Calculated properties

Compound & Case & Functional & Remark & Common logarithm of the rate constant of the back reaction in s⁻¹ per site, at 300 °C and unit coverages & log10 of the reactive sticking coefficient at 300 °C, neglecting site blocking by the layer \\
\hline
H2O* → OH* + H* on Cp-precovered Ir(111) (1.9 Cp/nm²) & 1.61 nm² cell & harmonic transition-state theory on r²SCAN+rVV10//rev-vdW-DF2 & the same calculation in rev-vdW-DF2 missed its lab check on clean surfaces' barriers; the layer has a lower arrangement that the search missed; counts from the reactant's rearranged layer; the top may be too high, as its layer is in a higher form than the reactant's & 5.4 & -4.4 \\